| Compound | Space group | Case | Functional | Remark | Result |
|---|---|---|---|---|---|
| Ta-Co compound Ta2Co | I4/mcm | Ni_Co, sublattice concentration 1/8 | DFT-r2SCAN | - | ΔE_sub -0.23 eV |
| BaAg2BSe4 | I-42m | C substituting for B, 1 in 4 | rev-vdW-DF2 | doubtful: it includes the strain energy of another functional's geometry | ΔE_sub 2.45 eV |
| Al5P4As | Cm | - | HISS | - | calculated minimum direct band gap 2.842 eV |
| Fe-Zn compound Fe8Zn | I4/mmm | - | DFT-HSE06 | - | electronic density of states near the Fermi level (within about 0.2 eV) 0.413 states/eV per atom; spin polarization near E_F -39.46 %; highest spin moment of any atom 3.031 Bohr magnetons |